When Hf₆Pd₁₆Al₇ (311) (No. 225) is calculated with r²SCAN, the γ_surf is 1.85 J/m^2.
When Er₂RhSi₃ (11-22) (No. 194) is calculated with r²SCAN, the work function is 3.77 eV.
When In4Sb2S9 (P-3c1) is calculated with r²SCAN, the modulus of elasticity in shear is 25 GPa and the Young's modulus is 67 GPa.
When NiFeTh₃N₅ (No. 12) is calculated with r²SCAN+rVV10, the density is 10.73 g/cm3, the energy above the lowest-energy combination of other phases is 18 meV atom⁻¹, the atomization energy per atom is 6.67 eV atom⁻¹ and the density of states at the Fermi energy is 0.19 per eV per atom.
We ran r²SCAN on Ni₃CuZn₄ (100) (No. 123) (non-spin-polarized) and found that its work function is 4.15 eV.
We ran r²SCAN on Ca₂Cu₂Al (No. 71) and found that its modulus of elasticity in shear is 29 GPa and its Young's modulus is 73 GPa.
When PbSm2ZrO7 (Imma) is calculated with r²SCAN (remark: 4f moments left out), the net spin moment is 0.00 μB per atom.
When Tl₆W₂TeO₁₈ (No. 136) is calculated with r²SCAN+rVV10, the atomic volume is 13.2 Å³/atom.
When NaSr2Zr2Zn8 (R3m) is calculated with r²SCAN+rVV10, the density is 5.11 g/cm3, the energy above the lowest-energy combination of other phases is 51 meV atom⁻¹, the atomization energy per atom is 2.60 eV atom⁻¹ and the density of states at the Fermi energy is 0.40 per eV per atom.
When CuSbS₃ (No. 148) is calculated with HSE06, the calculated energy gap is 0.87 eV.
When La₇BiO₁₂ (No. 205) is calculated with r²SCAN+rVV10, the bulk modulus B is 122 GPa.
When bismuth telluride (Bi₂Te₃) (No. 70) is calculated with r²SCAN+rVV10, the density is 7.32 g/cm3, the energy above the lowest-energy combination of other phases is 31 meV atom⁻¹ and the atomization energy per atom is 2.76 eV atom⁻¹. Experiment gives Bi2Te3 (R-3m) a cohesive energy of 2.34 eV per atom (heats of formation). Experiment gives Bi2Te3 (tetradymite, R-3m) a density of 7.73 g/cm³.
When Tl3In(PO4)4 (P2/m) is calculated with r²SCAN+rVV10, the ΔE_f is -1.93 eV atom⁻¹.
When MgAl₂SnN₄ (010) (No. 31) is calculated with r²SCAN, the γ_surf is 2.03 J/m^2.
When HgCdOSe (Pca21) is calculated with r²SCAN, the modulus of elasticity in shear is 14 GPa and the Young's modulus is 39 GPa.
We ran r²SCAN on ordered Ga₀.₅Al₀.₅Sb (No. 115) and found that its optical dielectric constant calculated with r2SCAN is 12.25.
We ran r²SCAN on W₃MoGe (001) (No. 129) and found that its γ_surf is 1.21 J/m^2.
When LaTaO4 (Pbcm) is calculated with r²SCAN, the ΔE_f is -3.50 eV atom⁻¹.
When NaHf2SnB3 (P-6m2) is calculated with r²SCAN, the density is 8.44 g/cm3, the energy above the lowest-energy combination of other phases is 78 meV atom⁻¹, the atomization energy per atom is 5.82 eV atom⁻¹ and the density of states at the Fermi energy is 0.17 per eV per atom.
When Tl₂TiF₆ (No. 186) is calculated with r²SCAN, the modulus of elasticity in shear is 9 GPa and the Young's modulus is 25 GPa.
When NaPrTe₂ (No. 227) is calculated with r²SCAN+rVV10, the modulus of elasticity in shear is 20 GPa and the Young's modulus is 50 GPa.
When Ca8Mg5Fe2Si16O48 (C2) is calculated with r²SCAN+U, the modulus of elasticity in shear is 68 GPa and the Young's modulus is 170 GPa.
When MnCu₃ (No. 221) is calculated with r²SCAN, the net spin moment is 0.00 μB per atom.
We ran r²SCAN+rVV10 on As₂S₉ (No. 167) and found that its net spin moment is 0.00 μB per atom.
When the (0001) face of europium(II) metaborate (EuB₂O₄) (No. 148) is calculated with r²SCAN, the γ_surf is 0.44 J/m^2.
We ran r²SCAN+rVV10 on BaYAgS₃ (No. 63) and found that its atomic volume is 24.0 Å³/atom.
We ran r²SCAN on cubic double perovskite Ba₂ScTaO₆ (100) and found that its r2SCAN energy change on adsorption of H₂ without dissociation is -0.14 eV.
We ran r²SCAN on Ti3VO6 (R-3) and found that its energy above the lowest-energy combination of other phases is 0 meV atom⁻¹ and its density of states at the Fermi energy is 0.20 per eV per atom.
When Pd3Pt3SnSi2 (P-6) is calculated with r²SCAN, the net spin moment is 0.00 μB per atom.
We ran r²SCAN+U on a neutral V_O center in CoHf₄(AsO₄)₆ (No. 148) (O-rich conditions) and found that its formation energy is 2.57 eV.
When D022 TaPd₃ is calculated with r²SCAN, the modulus of elasticity in shear is 93 GPa and the Young's modulus is 245 GPa.
We ran r²SCAN on Hf₅Si₃B (0001) (No. 193) and found that its γ_surf is 2.19 J/m^2.